Calculated properties

[r2SCAN with semicore states] amorphous mixed oxide of indium, gallium and zinc in the atomic proportions 1:4:1, O atom (bonded to 1 In, 1 Ga and 1 Zn at 1.81 to 2.05 Å), quenched sample no. 7, free of defects (remark: such values missed their lab check; a learned potential made the glass): ¹⁷O C_Q = 5.57 MHz
[LAK on r2SCAN geometries] amorphous In-Ga-Zn oxide (In:Ga:Zn = 3:2:1), O atom (bonded to 3 In and 1 Zn; 2.62 Å from the defect) at interstitial H (charge +1; as a hydroxyl; nearest metals Ga at 2.2 Å, Ga at 2.4 Å, Zn at 2.5 Å, In at 3.0 Å and In at 3.0 Å) (remark: such values missed their lab check; a learned potential made the glass): ¹⁷O C_Q = 2.26 MHz
[LAK on r2SCAN geometries] amorphous In-Ga-Zn oxide (In:Ga:Zn = 5:1:3), O atom (bonded to 4 In; 3.38 Å from the defect) at an O vacancy (charge +2; the missing O was bonded to 2 In and 1 Ga; nearest metals In at 1.4 Å, In at 2.5 Å, Zn at 2.9 Å, Ga at 3.0 Å and Zn at 3.3 Å) (remark: such values missed their lab check; a learned potential made the glass; includes a lasting rearrangement of the glass; the sign means little, as η is near 1): ¹⁷O C_Q = -0.89 MHz
[r²SCAN] amorphous mixed oxide of indium, gallium and zinc in the atomic proportions 1:3:6, O atom (bonded to 3 Ga; 3.18 Å from the defect) at an O vacancy (charge +2; the missing O was bonded to 1 Ga and 2 Zn; nearest metals Zn at 1.8 Å, Ga at 2.4 Å, Zn at 2.5 Å, Zn at 2.7 Å and Ga at 2.8 Å) (remark: such values missed their lab check; a learned potential made the glass; includes a lasting rearrangement of the glass): ¹⁷O C_Q = 5.30 MHz, EFG tensor asymmetry = 0.54
[LAK on r2SCAN geometries] amorphous mixed oxide of indium, gallium and zinc in the atomic proportions 2:1:1, O atom (bonded to 2 In and 2 Zn; 3.28 Å from the defect) at interstitial H (charge -1; as H on metal; nearest metals In at 1.8 Å, Ga at 1.9 Å, Ga at 2.7 Å, Ga at 3.2 Å and In at 3.2 Å) (remark: such values missed their lab check; a learned potential made the glass; the structure isn't a minimum in HSE06; usually not the lowest form at this charge; includes a lasting rearrangement of the glass; the sign means little, as η is near 1): ¹⁷O C_Q = 2.00 MHz
[LAK on r2SCAN geometries] amorphous In-Ga-Zn oxide (In:Ga:Zn = 10:1:1), O atom (bonded to 4 In at 2.11 to 2.31 Å), defect-free, quenched sample 6 (remark: such values missed their lab check; a learned potential made the glass): ¹⁷O C_Q = -2.03 MHz
[r²SCAN] amorphous form of In2O3, O atom (bonded to 4 In; 3.02 Å from the defect) at an O vacancy (charge 0; the missing O was bonded to 4 In; nearest metals In at 2.0 Å, In at 2.2 Å, In at 2.5 Å, In at 2.5 Å and In at 3.4 Å) (remark: such values missed their lab check; a learned potential made the glass; it may ionize in a larger cell; the sign means little, as η is near 1): ¹⁷O C_Q = -1.93 MHz, EFG tensor asymmetry = 0.91
[r2SCAN with semicore states] amorphous indium gallium oxide with an atomic In:Ga ratio of 1:1, O atom (bonded to 2 In and 1 Ga at 1.84 to 2.24 Å), quenched sample no. 8, free of defects (remark: such values missed their lab check; a learned potential made the glass; the sign means little, as η is near 1): ¹⁷O C_Q = 4.64 MHz
[HSE06 on r2SCAN geometries] amorphous In-Ga oxide (In:Ga = 1:2), O atom (bonded to 1 In and 2 Ga; 1.77 Å from the defect) at interstitial H (charge +1; as a hydroxyl; nearest metals Ga at 2.5 Å, In at 2.6 Å, Ga at 2.6 Å, In at 2.7 Å and In at 2.9 Å) (remark: such values missed their lab check; a learned potential made the glass): ¹⁷O C_Q = 5.11 MHz
[r²SCAN] amorphous gallium zinc oxide with an atomic Ga:Zn ratio of 1:1, O atom (bonded to 2 Ga and 1 Zn; 2.68 Å from the defect) at interstitial H (charge -1; as a hydroxyl; nearest metals Zn at 2.4 Å, Ga at 2.4 Å, Zn at 2.4 Å, Zn at 2.6 Å and Ga at 3.2 Å) (remark: such values missed their lab check; a learned potential made the glass; metals trap two of the electrons; includes a lasting rearrangement of the glass): ¹⁷O C_Q = 5.07 MHz, EFG tensor asymmetry = 0.39
[r²SCAN] a-InGaZnO4 (low density, 4.75 g/cc), O atom (bonded to 1 In and 2 Ga; 3.52 Å from the defect) at an O vacancy with one H 4.3 Å away (charge +1; as H on metal; the missing O was bonded to 2 In and 1 Ga; the metals nearest to the vacant site are Ga at 1.9 Å, In at 2.4 Å, In at 2.9 Å, Zn at 3.3 Å and Zn at 4.0 Å) (remark: such values missed their lab check; a learned potential made the glass): ¹⁷O C_Q = 5.14 MHz, EFG tensor asymmetry = 0.57
[r2SCAN with semicore states] amorphous mixed oxide of indium, gallium and zinc in the atomic proportions 3:1:1, O atom (bonded to 3 In and 1 Zn at 1.93 to 2.20 Å), quenched sample no. 6, free of defects (remark: such values missed their lab check; a learned potential made the glass): ¹⁷O C_Q = 2.45 MHz
[LAK on r2SCAN geometries] amorphous indium gallium oxide with an atomic In:Ga ratio of 2:1, O atom (bonded to 3 In and 1 Ga; 3.29 Å from the defect) at an O vacancy (charge +2; the missing O was bonded to 3 In and 1 Ga; nearest metals In at 2.4 Å, Ga at 2.5 Å, In at 2.5 Å, In at 2.6 Å and Ga at 3.3 Å) (remark: such values missed their lab check; a learned potential made the glass; includes a lasting rearrangement of the glass): ¹⁷O C_Q = 3.41 MHz
[LAK on r2SCAN geometries] amorphous gallium zinc oxide with an atomic Ga:Zn ratio of 1:2, O atom (bonded to 4 Zn; 3.53 Å from the defect) at an O vacancy (charge 0; the missing O was bonded to 1 Ga and 2 Zn; nearest metals Zn at 1.3 Å, Ga at 1.6 Å, Zn at 2.2 Å, Zn at 3.4 Å and Ga at 3.4 Å) (remark: such values missed their lab check; a learned potential made the glass): ¹⁷O C_Q = 1.16 MHz
[LAK on r2SCAN geometries] amorphous gallium zinc oxide with an atomic Ga:Zn ratio of 5:1, O atom (bonded to 2 Ga and 1 Zn at 1.83 to 2.01 Å), quenched sample no. 8, free of defects (remark: such values missed their lab check; a learned potential made the glass): ¹⁷O C_Q = 2.84 MHz
[r²SCAN] amorphous In-Ga-Zn oxide (In:Ga:Zn = 1:2:1), O atom (bonded to 1 In and 2 Zn; to 2 In and 2 Zn without the defect; 2.75 Å from the defect) at an O vacancy (charge +2; the missing O was bonded to 1 In, 1 Ga and 1 Zn; nearest metals Ga at 1.9 Å, Zn at 2.1 Å, In at 3.0 Å, In at 3.1 Å and In at 3.4 Å) (remark: such values missed their lab check; a learned potential made the glass; the structure isn't a minimum in HSE06; includes a lasting rearrangement of the glass): ¹⁷O C_Q = 5.03 MHz, EFG tensor asymmetry = 0.14